Simulation summary

hybrid DFT (HSE06) predicts that a (100)-oriented Cs$_{2}$PtH$_{4}$ surface (P4$_{2}$/mnm, no. 136) (t$_{film}$ = 6.1 Å) has a conduction band minimum below the vacuum level of 0.82 eV.
DFT-LDA gives a (001)-oriented BeTl$_{2}$GeTe$_{4}$ surface (I$\bar{4}$2m, no. 121) (t$_{film}$ = 16.4 Å) a conduction band minimum below the vacuum level of 4.69 eV.
DFT (r2SCAN) gives a (110)-oriented CsBr$_{2}$ surface (I4/mmm, no. 139) (t$_{film}$ = 13.8 Å) a conduction band minimum below the vacuum level of 3.64 eV.
r2SCAN+rVV10 gives the (001) surface of VSi2O6 (C2/c) (5.0 Å film) a conduction band minimum below the vacuum level of 5.04 eV.
HISS predicts that a (110)-oriented MgHfNi$_{2}$Bi$_{2}$ surface (I$\bar{4}$2d, no. 122) (t$_{film}$ = 4.4 Å) has a conduction band minimum below the vacuum level of 3.60 eV.
DFT (PBEsol) gives a (100)-oriented InAlPAs surface (Pmn2$_{1}$, no. 31) (t$_{film}$ = 10.2 Å) a conduction band minimum below the vacuum level of 4.36 eV.
HISS gives a (10$\bar{1}$0)-oriented Pb$_{3}$Sn$_{3}$S$_{2}$Se$_{4}$ surface (P$\bar{3}$m1, no. 164) (t$_{film}$ = 3.6 Å) a conduction band minimum below the vacuum level of 3.68 eV.
HSE06+D3 predicts that a 2D sheet of MoSeTe (Pnnm, no. 58) (1 monolayer) has a conduction band minimum below the vacuum level of 3.52 eV.
hybrid DFT (HSE06) gives the (010) surface of Ca2ScOsO6 (P21/c) (5.6 Å film) (remark: not the ground state) a conduction band minimum below the vacuum level of 3.07 eV.
DFT (r2SCAN) predicts that a (100)-oriented ordered Mg$_{0.5}$Zn$_{0.5}$Se surface (Pmn2$_{1}$, no. 31) (t$_{film}$ = 4.1 Å) has a conduction band minimum below the vacuum level of 3.06 eV.
DFT (r2SCAN) predicts that a (001)-oriented CoVO$_{4}$ surface (C2/m, no. 12) (t$_{film}$ = 17.8 Å) has a conduction band minimum below the vacuum level of 5.53 eV.
PBEsol+D3 predicts that the (010) surface of Ag2S3 (Fdd2) (12.3 Å film) has a conduction band minimum below the vacuum level of 3.98 eV.